monoclinic F6 In1 Sb1 (space group C2/m, #12) (+0.75% shear strain between [100] and [010]) was studied in HSE06 hybrid DFT (remark: doubtful: the cell may not be fully relaxed), where its calculated lowest direct bandgap equals 4.899 eV.
Within DFT (PBEsol), orthorhombic Mo7 Ta1 (space group Cmmm, #65) is found to have an E$_f$ of -0.06 eV atom⁻¹.
orthorhombic Al2 Ga2 P1 Sb3 (space group Pmm2, #25) was studied in DFT (PBEsol), where its isotropic shear modulus μ (Hill approximation) equals 33.21 GPa, its VRH Young's modulus equals 83.79 GPa, its Poisson's ratio from the Hill-averaged bulk and shear moduli equals 0.261, its empirical-model Hv equals 5.015 GPa, its aggregate compressional wave velocity V$_P$ equals 4.716 km/s and its shear sound speed (polycrystalline) equals 2.680 km/s.
triclinic Al1 Cu1 In1 Li1 S1 Te3 (space group P1, #1) was studied in DFT (PBEsol), where its volume equals 26.7 A^3/atom.